First-principles data

- the reaction Cu(C2H5)* → Cu(C2H4)* + H* on Al/Cu-terminated θ-CuAl2(101): RPBE//rev-vdW-DF2 transition-state energy relative to the adsorbed reactant 1.10 eV
- surface step Al(CH₃)₂Cl(ads) → Al(CH₃)Cl(ads) + CH₃(ads) on Al/Rh-terminated RhAl(110) with a preadsorbed CH₂CHCH₂ coverage of 3.0 nm⁻², periodic surface cell of 1.01 square nanometres: rev-vdW-DF2 (remark: this method missed its lab check on clean surfaces' barriers; the barrier may be too high, as the path starts above the reactants' lowest state) transition-state energy relative to the adsorbed reactant 0.90 eV, apparent activation barrier, referenced to the gas-phase reactant -0.57 eV, ΔΔE_TS (covered − clean, each vs. gas phase) 1.05 eV
- dissociation of adsorbed SiBrCl into SiBr* and Cl* on Si-terminated Mo₅Si₃(110): r2SCAN+rVV10//rev-vdW-DF2 (remark: the same calculation in rev-vdW-DF2 missed its lab check) transition-state energy relative to the adsorbed reactant 0.86 eV
- reaction CHCHCHCHCHCCHCH* → CHCHCCHCH* + CHCHCH* on Al/Cu-terminated η2-CuAl(001) (axes b < c < a): rev-vdW-DF2 (remark: this method missed its lab check; the surface itself rearranges) transition-state energy relative to the adsorbed reactant 1.09 eV